Computed values

Crystal	Space group	Case	Method	Remark	Result	measured
Sr₆Sn₂O (001)	P2₁/c, no. 14	-	r2SCAN meta-GGA	may be polar	surface energy 0.63 J/m2	-
Si₃C₂	Pnna, no. 52	-	HSE06 hybrid DFT	-	calculated least direct gap 2.75 eV	-
divanadium carbide	P3̄m1, no. 164	-	r2SCAN meta-GGA	-	calculated band gap 0.00 eV	VC0.5 (alloy, orthorhombic, Pbcn): band gap 0 eV (a metal, no gap)
Sr₃BeIn₈I₃₂	Cm, no. 8	-	optB86b-vdW	-	formation energy -0.69 eV/atom	-
Cr₂SnF₈	P1̄, no. 2	-	r2SCAN meta-GGA	-	density 4.01 g/cm³; energy above competing phases 4 meV/atom; cohesive energy 4.48 eV/atom	-
CrSn₄O₁₁	P1̄, no. 2	-	G0W0 from r²SCAN	-	calculated band gap by G0W0 3.86 eV	-
InAlO₃	Pnma, no. 62	hydrogen interstitial defect (Hᵢ)	a hydrogen-like model (on r²SCAN's band mass)	a hydrogen-like estimate	defect's donor level, below the conduction-band bottom 0.06 eV; defect's deepest level, from the nearer band edge 0.06 eV	-
NiAs-type PtSb (101̄0)	-	-	r2SCAN meta-GGA	-	surface energy 0.61 J/m2	-
KNiAlH₆	Imma, no. 74	-	r2SCAN meta-GGA	-	calculated band gap 0.50 eV	-
BaSrAlNbO₆	F4̄3m, no. 216	fluorine interstitial defect (Fᵢ)	r²SCAN, against HSE06's band edges	-	defect's donor level, below the conduction-band bottom 2.14 eV; defect's acceptor level, above the valence-band top 2.35 eV; defect's deepest level, from the nearer band edge 2.14 eV	-
(NH₄)₄KMgZn₆In₂F₂₁ (001)	P1, no. 1	-	r2SCAN meta-GGA	-	surface energy 0.42 J/m2	-
Cd₃₀SnSe₂₁S₁₁	Cm, no. 8	-	HSE06 hybrid DFT	-	calculated band gap 1.39 eV	-
Y₃IrO₆	P2₁/c, no. 14	-	HSE06 hybrid DFT	-	magnetic moment 0.00 μB/atom	-
lithium borocarbide	P6₃/mmc, no. 194	-	r²SCAN+rVV10	-	density 2.18 g/cm³; energy above competing phases -88 meV/atom; cohesive energy 5.66 eV/atom	-
MnGe	P63/mmc	(10-11) surface	r2SCAN meta-GGA	-	work function 4.18 eV	-
Cs₂NdCl₅ (101)	Pnma, no. 62	-	r²SCAN+rVV10	perhaps lowered by a distortion	surface energy 0.18 J/m2	-
TaRh₄Zn₂	Cmmm, no. 65	-	r2SCAN meta-GGA	-	magnetic moment 0.00 μB/atom	-
nickel metavanadate	C2/m, no. 12	element: Li	r2SCAN meta-GGA	-	mean binding energy of Li in the voids 2.27 eV; mean voltage on filling with Li 2.27 V; swelling on filling with Li 8.3 %; Li atoms taken up per formula unit 2	-
cesium graphite	P6₂22, no. 180	-	r2SCAN meta-GGA	-	volume 14.1 Å³/atom	-
GdHfTaO₆	P2₁/c, no. 14	-	HSE06 hybrid DFT	-	calculated band gap 5.98 eV	-
SrV₂F₁₂	C2/c, no. 15	non-spin-polarized	r²SCAN+U+rVV10	-	calculated band gap 3.38 eV	-
Ag6Mo2O9	R-3m	-	r²SCAN+U	-	volume 15.2 Å³/atom	-
CaThB₄C₂	R3̄m, no. 166	-	r2SCAN meta-GGA	-	density 5.80 g/cm³; energy above competing phases 70 meV/atom; cohesive energy 6.45 eV/atom; states at Fermi level 0.24 per eV per atom	-
TiMo₃N₃	Pm3̄m, no. 221	-	r2SCAN meta-GGA	-	bulk modulus 329 GPa	-